When MgPtO₃ (R3̄, no. 148) is calculated with G0W0@r²SCAN, before the exciton, the calculated band gap by G0W0, before the exciton is 4.03 eV. When SmVO₄ (samarium orthovanadate) (I4₁/a, no. 88) is calculated with G0W0@r²SCAN, before the exciton (remark: 4f levels left out), the calculated band gap by G0W0, before the exciton is 4.96 eV. When PrHf₂F₁₁ (Ibam, no. 72) is calculated with G0W0@r²SCAN, before the exciton (remark: 4f levels left out), the calculated band gap by G0W0, before the exciton is 11.21 eV. We ran G0W0@r²SCAN, before the exciton on pyrochlore scandium digermanate and found that its calculated band gap by G0W0, before the exciton is 6.44 eV. When Mg₂TeO₅ (Cmcm, no. 63) is calculated with G0W0@r²SCAN, before the exciton, the calculated band gap by G0W0, before the exciton is 5.42 eV. We ran G0W0@r²SCAN, before the exciton on Ag(SO₂)(AsF₆) (P2₁/c, no. 14) and found that its calculated band gap by G0W0, before the exciton is 6.49 eV. When SrCaSi (Pnma, no. 62) is calculated with G0W0@r²SCAN, before the exciton, the calculated band gap by G0W0, before the exciton is 1.00 eV. When Ba₃Si₆O₉N₄ (P3, no. 143) is calculated with G0W0@r²SCAN, before the exciton, the calculated band gap by G0W0, before the exciton is 7.10 eV. When La₂Zr₂O₇ (lanthanum zirconium oxide) (Fd3̄m, no. 227) is calculated with G0W0@r²SCAN, before the exciton, the calculated band gap by G0W0, before the exciton is 6.02 eV. We ran G0W0@r²SCAN, before the exciton on CaGeO₃ (calcium metagermanate) (I4₁/a, no. 88) and found that its calculated band gap by G0W0, before the exciton is 5.56 eV. When GaOF (P4₁2₁2, no. 92) is calculated with G0W0@r²SCAN, before the exciton, the calculated band gap by G0W0, before the exciton is 6.38 eV. When YAlTeO₆ (P3̄1c, no. 163) is calculated with G0W0@r²SCAN, before the exciton, the calculated band gap by G0W0, before the exciton is 6.60 eV. When Ca₂Ge₃O₈ (C2/m, no. 12) is calculated with G0W0@r²SCAN, before the exciton, the calculated band gap by G0W0, before the exciton is 5.89 eV. When CsSc(SeO₃)₂ (P6₃, no. 173) is calculated with G0W0@r²SCAN, before the exciton, the calculated band gap by G0W0, before the exciton is 7.15 eV. When ilmenite cadmium metastannate (R3̄, no. 148) is calculated with G0W0@r²SCAN, before the exciton, the calculated band gap by G0W0, before the exciton is 3.08 eV. When monoclinic strontium metaniobate is calculated with G0W0@r²SCAN, before the exciton, the calculated band gap by G0W0, before the exciton is 4.87 eV. We ran G0W0@r²SCAN, before the exciton on InAl₂N₃ (Cmc2₁, no. 36) and found that its calculated band gap by G0W0, before the exciton is 3.91 eV. When PdSeO₃ (palladium(II) selenite) (C2/m, no. 12) is calculated with G0W0@r²SCAN, before the exciton, the calculated band gap by G0W0, before the exciton is 2.18 eV. When LiInSiO₄ (Pnma, no. 62) is calculated with G0W0@r²SCAN, before the exciton, the calculated band gap by G0W0, before the exciton is 6.17 eV. When Mg2C3 (Pnnm) is calculated with G0W0@r²SCAN, before the exciton, the calculated band gap by G0W0, before the exciton is 3.12 eV. When Y3Si6N11 (P4bm) is calculated with G0W0@r²SCAN, before the exciton, the calculated band gap by G0W0, before the exciton is 4.80 eV. When Y₄Al₄O₁₁ (P1, no. 1) is calculated with G0W0@r²SCAN, before the exciton, the calculated band gap by G0W0, before the exciton is 3.55 eV. We ran G0W0@r²SCAN, before the exciton on defect chalcopyrite HgIn₂Te₄ and found that its calculated band gap by G0W0, before the exciton is 1.43 eV. We ran G0W0@r²SCAN, before the exciton on K₃Ta(O₂)₄ (potassium tetraperoxotantalate(V)) (I4̄2m, no. 121) and found that its calculated band gap by G0W0, before the exciton is 6.95 eV. When scheelite-type hafnium germanate is calculated with G0W0@r²SCAN, before the exciton, the calculated band gap by G0W0, before the exciton is 6.86 eV. When Cd₃BeS₄ (I4̄2m, no. 121) is calculated with G0W0@r²SCAN, before the exciton, the calculated band gap by G0W0, before the exciton is 3.05 eV. When ilmenite-type magnesium metastannate is calculated with G0W0@r²SCAN, before the exciton, the calculated band gap by G0W0, before the exciton is 5.33 eV. We ran G0W0@r²SCAN, before the exciton on α-lithium metaaluminate (R3̄m, no. 166) and found that its calculated band gap by G0W0, before the exciton is 10.13 eV. We ran G0W0@r²SCAN, before the exciton on MgTiN₂ (R3̄m, no. 166) and found that its calculated band gap by G0W0, before the exciton is 1.37 eV. When brownmillerite Sr₂In₂O₅ (Ima2, no. 46) is calculated with G0W0@r²SCAN, before the exciton, the calculated band gap by G0W0, before the exciton is 2.84 eV. We ran G0W0@r²SCAN, before the exciton on ScInS₃ (Cmc2₁, no. 36) and found that its calculated band gap by G0W0, before the exciton is 3.32 eV. We ran G0W0@r²SCAN, before the exciton on CaWO₄ (calcium tungsten oxide) (I4₁/a, no. 88) and found that its calculated band gap by G0W0, before the exciton is 6.74 eV.